mBEEF gives the Ga_i^{0} defect in Co2GaGe2 [P-3m1, no. 164] (30-atom supercell, referenced to the pure elements) (remark: doubtful: it includes the strain energy of another functional's geometry) a formation enthalpy of 2.2 eV. DFT-PBEsol gives ordered PtGe0.5Si0.5 [Pmma, no. 51] a formation energy from the elements of -0.5 eV atom⁻¹. DFT-PBEsol gives the V_Ge^{0} defect (site 4 of 7) in Ge7Si4Sn [Pm, no. 6] (24-atom supercell, referenced to the pure elements) (remark: doubtful) a formation enthalpy of 2.5 eV. GFN1-xTB (tight binding) gives the V_Si^{0} defect (site 8 of 8) in CGeSi2 [Cm, no. 8] (simulation box of 48 atoms) a near-Fermi-level density of states (DOS, window half-width ≈ 0.4 eV) of 0.125 states/eV per atom. DFT (LDA) predicts that a (100) surface slab of CrRh8 (t_film ≈ 8 Å, surface ∥ parent {110}_cubic, outermost Rh → Au) has a work function φ of 5.5 eV. HISS+SOC gives an atomically thin sheet of O3PdTe [P21/m, no. 11] (1L nanosheet) an electron affinity χ of 2.6 eV. r2SCAN0 gives the In_Ca defect in CaF5Mn [C2/c, no. 15] (substitution level 1/4) (remark: not the ground state) a computed largest eigenvalue gap in the neighborhood of the Fermi level of 1.968 eV, a computed E_gap (HOMO-LUMO) of 0.000 eV, a cell spin magnetic moment of 17 μB and a maximum local spin moment of 4.219 μB. DFT-PBEsol predicts that the V_H^{0} defect in plutonium(II) hydride (PuH2) [Fm-3m, no. 225] (simulation box of 24 atoms) (remark: not the ground state) has a near-Fermi-level density of states (DOS, window half-width ≈ 0.4 eV) of 1.793 states/eV per atom, a degree of spin polarisation around EF of 83.76 %, a cell spin magnetic moment of 44.25 μB and a maximum local spin moment of 4.363 μB. PET-OMat-S (machine-learned potential) gives BrCl4Cs2GeI [I4mm, no. 107] a volume of 36 Å³ per atom. DFT-r2SCAN predicts that the Pb_Y defect (site 2 of 3) in monoclinic yttrium sesquioxide [C2/m, no. 12] (substitution level 1/12) has a cell spin magnetic moment of 1 μB and a maximum local spin moment of 0.180 μB. rev-vdW-DF2 gives the V_C^{0} defect (site 1 of 2) in C2N3Ta5 [Cm, no. 8] (simulation box of 30 atoms) a near-Fermi-level density of states (DOS, window half-width ≈ 0.4 eV) of 0.414 states/eV per atom. DFT-r2SCAN gives As7SbSc10Se2 [Pm, no. 6] an average nearest-neighbor distance around Sb (CN = 6) of 2.826 Å and an average nearest-neighbor distance around As (CN = 6) of 2.740 Å.